Crystal & Symmetry & measured & Theory & Result \\
\hline
NaZn4As3 & R-3m & - & r²SCAN + spin-orbit coupling & valence spin splitting 0.00 meV; valence spin splitting coefficient α 0.00 eV Å; conduction spin splitting 0.00 meV; conduction spin splitting coefficient α 0.00 eV Å \\
Ba$_{16}$Re$_6$O$_{37}$ & C2/m, no. 12 & - & r2SCAN & electron mass (along b) 0.69 m_e; electron mass (along a) 1.2 m_e \\
PtSb & P2$_1$/m, no. 11 & PtSb (B8_1, P63/mmc): band gap = 0 eV (a metal, no gap) & r2SCAN & calculated band gap with spin-orbit coupling 0.00 eV \\
RbCoAsO$_4$ & R$\bar{3}$, no. 148 & - & r²SCAN+U & nearest neighbours (As–O) 1.67 Å; nearest neighbours (Co–O) 2.09 Å; nearest neighbours (Rb–O) 2.85 Å \\